Computed values

Task: estimate the r2SCAN+rVV10 result for the band of the antisymmetric Si-O stretch of OH bonded to Si (mixed with the bend of OH bonded to Si; Si-O stretch of OH bonded to Si; one mode per cell) on a-SiO2 surface at a coverage of 4.1 OH/nm² (1.5 nm² cell) (remark: such values missed their lab check in r2SCAN+rVV10; one small patch, and a learned potential made the glass).
Answer: wave number (harmonic) 1049 cm-1